Calculated properties

Q: What does HSE06+D3(BJ)//r²SCAN+rVV10 give for a single C adatom on a MoS2 monolayer (remark: not checked against measurements; the adatom is metastable, as it's lower once it enters or rearranges the surface)?
A: The energy change on adsorbing an isolated atom on the surface (negative if bound) is -2.414 eV.

Task: estimate the transition-state theory on optB88-vdW//r²SCAN+rVV10 (no better than guessing on published processes) result for the initial uptake of MoCl5 after the inhibitor p-toluidine (100 Pa; a layer with a one-molecule gap in each cell wherever it stays) on clean molybdenum (110) versus OH-terminated amorphous SiO2 (4.1 OH/nm²) (precursor at 10 Pa) (remark: r2SCAN+rVV10 missed its lab check on sticking probabilities; first steps on ideal surfaces, not a film's selectivity; one patch of a glass that a learned potential made; the slab has a lower form; this approach missed its lab check on selectivity; uptake on Mo(110) may be too high; uptake on SiO2 may be too low).
Answer: log10[uptake rate on Mo(110) / uptake rate on SiO2] at 250 °C 0.0, log10[uptake rate on Mo(110) / uptake rate on SiO2] at 400 °C 0.4 and log10[uptake rate on Mo(110) / uptake rate on SiO2] at 550 °C 1.0

Q: What does r²SCAN+rVV10 give for the reaction Y-O + H2O → Y-OH + H-O of one molecule with one Y-O bond in non-crystalline Y2Si2O7 (at one 2.19 Å bond picked as typical, with the attacked Y bonded to 7 O, and the leaving O to 1 Si and 2 Y at angles of 108° and 141° to the bond, before the molecule comes) (remark: a learned potential made the glass)?
A: The net Bader charge of the yttrium atom under attack is 2.29 e and the Bader charge of the leaving oxygen is -1.54 e.

Q: What does transition-state theory on r²SCAN+rVV10 give for an isolated Cu adatom on Ta(110) with 25% Sn in the top layer (remark: not checked against measurements; the added element's arrangement is assumed)?
A: The single-path hopping rate in the most favourable direction at 25 °C is 0.28 s⁻¹, the single-path hopping rate in the most favourable direction at 100 °C is 110 s⁻¹, the single-path hopping rate in the most favourable direction at 250 °C is 94000 s⁻¹ and the single-path hopping rate in the most favourable direction at 400 °C is 4.1e+06 s⁻¹.

Task: estimate the HSE06 (partly with r²SCAN force constants) + T-matrix and Boltzmann transport result for substitutional F on the N site (F_N) in cubic boron nitride (charge +2, no free-carrier scattering, 1e20 defects/cm³) (remark: the same calculation in r2SCAN missed its lab check on dopants that give free carriers).
Answer: mean phonon-defect scattering rate at 3 THz (mass perturbation only) 0.0034 ns⁻¹, mean phonon-defect scattering rate at 4 THz (mass perturbation only) 0.011 ns⁻¹, mean phonon-defect scattering rate at 6 THz (mass perturbation only) 0.062 ns⁻¹, mean phonon-defect scattering rate at 8 THz (mass perturbation only) 0.22 ns⁻¹, mean phonon-defect scattering rate at 12 THz (mass perturbation only) 1.7 ns⁻¹ and mean phonon-defect scattering rate at 16 THz (mass perturbation only) 8.7 ns⁻¹

Task: estimate the hybrid DFT (HSE06) result for substitutional Ag on the Ga site (Ag_Ga) in IGZO [#10] (Ga and Zn ordered in rows, charge -1, spin 1/2, about Cs symmetry, nucleus: In with 6 O at 2.16 to 2.23 Å, 3.68 Å from the atom with the most spin).
Answer: ¹¹⁵In nuclear quadrupole coupling constant 190 MHz, EFG asymmetry (Vxx − Vyy)/Vzz 0.32, spin density integrated over the atom's Voronoi cell 0.000 electrons and s-orbital spin population in the atom's PAW sphere -0.001 electrons

Q: What does r²SCAN-D4//ωB97X-D3(BJ) give for the gas-phase dissociative ionization e⁻ + GeMe2Br2 → GeMeBr2⁺ + CH3 + 2 e⁻ (remark: not checked against measurements)?
A: The thermodynamic energy threshold E_thr at 0 K is 10.55 eV.

Task: estimate the r²SCAN+rVV10 result for an N atom (bonded to 2 C and Hf, and to Hf of the surface; one of 2 alike) of intact adsorbed Hf(NEtMe)4 on hydroxylated m-HfO2(-111) with terminal and bridging OH coverages of 2.3 and 2.3 nm⁻² (coverage 0.76 per nm²).
Answer: minimum bond distance r_min(N–C) 1.48 Å, longest N–C bond length 1.49 Å, N–Hf bond length 2.37 Å, distance from adsorbate N to the bonded surface Hf atom 2.38 Å and height above the topmost non-hydrogen atom of the adsorbate-free surface 0.9 Å

Task: estimate the ωB97M-V/C-PCM//B3LYP-D4 result for the rupture of the Sn–O linkage of Sn(OH)3–OSi(OH)3 (a molecular model of tin silicate) on reaction with H3PO4 in water (3 further explicit waters, etchant at 1 mol/L, a path on which the metal first binds the new group) (remark: this method missed its lab check; the vibrations don't confirm a saddle; the metal has fewer neighbors than in many solids, so may react far more easily than its film; the metal may hold too few waters; ωB97M-V's barriers on metals are below measured ones; forms with a further bridge, which can be much lower, were left out).
Answer: ΔG‡(25 °C, largest rise from reactants or any earlier minimum) 41.2 kJ mol⁻¹ and log10 of the pseudo-first-order Eyring rate constant per bond in s⁻¹ at 25 °C and 1 mol/L etchant 5.6

Task: estimate the rev-vdW-DF2 result for CH2NH* → CH2* + NH* on hex. MoSi2(10-11) (Si-term.) (remark: this method missed its lab check).
Answer: activation barrier relative to the adsorbed reactant 1.40 eV and transition-state level on the energy profile, with the gas-phase reactant as zero -0.73 eV

Task: estimate the r²SCAN+rVV10//rev-vdW-DF2 result for the reaction Ti(C2H5)CpCl2* + H* → TiCpCl2* + C2H6* on Al-terminated γ-TiAl(110) (remark: the same calculation in rev-vdW-DF2 missed its lab check; the barrier may be far too high, as the path may not begin at the reactant's lowest pose; the slab's lower magnetic state isn't used).
Answer: reaction barrier referenced to the separately adsorbed reactants 1.47 eV

Task: estimate the rev-vdW-DF2 result for CH2CH(ads) → CH2(ads) + CH(ads) on TaSi2(10-12) with Si termination (remark: this method missed its lab check).
Answer: activation barrier relative to the adsorbed reactant 0.71 eV